First-principles data

| Crystal | Symmetry | System | Functional | Result |
|---|---|---|---|---|
| orthorhombic FeCoSi(0 1 0) surface | Pnma | t_film = 5.6 Å | r2SCAN | density of states N(E) averaged over approximately EF ± 0.2 eV 0.719 states/eV per atom; degree of spin polarisation around EF -39.65 %; max. atomic spin moment ms 2.770 Bohr magnetons |
| cubic HfZrMoIr | F-43m | - | LDA | density of states N(E) averaged over approximately EF ± 0.2 eV 0.856 states/eV per atom; average band velocity magnitude at EF 3.834 10⁵ m/s |